* TlLi$_2$CuS$_2$ [P-6m2]: PET-OMAD-S (machine-learned potential) lowest optical phonon frequency at Γ (imaginary shown as negative) -147.9 cm^-1